{"formula": "hexagonal V2CoB6", "sg": "P6/mmm", "xc": "GGA-PBE", "magnetic moment [μ_B/atom]": 0.00}
{"formula": "hexagonal NaTe", "sg": "P6_3/mmc", "case": "nonmagnetic calculation", "xc": "HSE", "theoretical band-gap energy [eV]": 0.00}
{"formula": "trigonal Mn2WO6", "sg": "P312", "xc": "r2SCAN+U", "maximum on-site magnetic moment [μ_B]": 4.26, "volume magnetization μ0M [T]": 0.24, "energy of the lowest non-ferromagnetic order relative to the ferromagnetic state [meV per magnetic atom]": -8}
{"formula": "tetragonal Mn2Ni4GaAl", "sg": "P4/mmm", "xc": "r²SCAN", "enthalpy of formation [eV/atom]": -0.45}
{"formula": "orthorhombic BeSiN2", "xc": "GGA-PBE", "theoretical band-gap energy [eV]": 5.15}
{"formula": "hexagonal Fe6Ge2P", "sg": "P-62m", "xc": "GGA-PBE", "volume per atom [Å3/atom]": 12.1}
{"formula": "tetragonal Ta4FeNiB4", "sg": "P4/mnc", "xc": "r²SCAN", "theoretical band-gap energy [eV]": 0.00}
{"formula": "tetragonal NaBa2VO4(O2)", "sg": "I4/mcm", "xc": "r²SCAN", "magnetic moment [μ_B/atom]": 0.00}
{"formula": "monoclinic AgBiO2", "sg": "C2/m", "xc": "r²SCAN", "enthalpy of formation [eV/atom]": -0.81}
{"formula": "RaBaHf2O6", "sg": "Fm-3m", "xc": "r²SCAN", "volume per atom [Å3/atom]": 14.8}
{"formula": "monoclinic UTa4C5", "sg": "C2/m", "xc": "r²SCAN", "volume per atom [Å3/atom]": 11.8}
{"formula": "AgHgSCl", "sg": "Pmma", "xc": "r2SCAN+rVV10", "crystallographic density Dx [g/cm3]": 6.36, "ΔE vs. competing phases [meV per atom]": -3, "E_coh [eV/atom]": 2.54}